DFT results

monoclinic ZrO2 [P2_1/c, monoclinic], (Y_Zr + Y_Zr) complex, charge -1, spin 1/2, about C1 symmetry, nucleus: Y with 7 O at 2.18 to 2.34 Å, part of the defect, 2.34 Å from the atom with the most spin
functional: PBEsol on HSE06 geometries
remark: this charge is never the stable one
spin-up minus spin-down electron count in the atom's Voronoi cell: -0.005 electrons

3C-SiC, Co_Si, 3C polytype, charge -1, spin 2, about D2d symmetry, nucleus: Si with 4 C at 1.85 to 1.90 Å, 3.07 Å from the atom with the most spin, mean of 4 alike
functional: HSE
spin-up minus spin-down electron count in the atom's Voronoi cell: 0.021 electrons
local s-channel spin population (PAW-sphere projection): 0.002 electrons
net p-electron spin within the atom's projector augmented-wave sphere: 0.004 electrons
d-projected spin magnetization within the atom's PAW sphere: 0.007 electrons

monoclinic HfO2 [P21/c], F on O's site next to Sc on Hf's site, charge +1, spin 1/2, on the O site with 3 Hf at a mean 2.08 Å, about C1 symmetry, nucleus: Hf with 7 O at 2.04 to 2.23 Å, 2.23 Å from the atom with the most spin
functional: PBEsol on HSE06 geometries
spin-up minus spin-down electron count in the atom's Voronoi cell: -0.009 electrons

ordered Hf0.5Zr0.5O2 [Pc, monoclinic], (O_i + Si_Hf) complex, polar orthorhombic phase, Hf and Zr in alternate (001) planes, charge -1, spin 1/2, about C1 symmetry, nucleus: Si with 6 O at 1.74 to 2.01 Å, part of the defect, 1.75 Å from the atom with the most spin
functional: r2SCAN on HSE06 geometries
remark: this charge is never the stable one
spin-up minus spin-down electron count in the atom's Voronoi cell: -0.003 electrons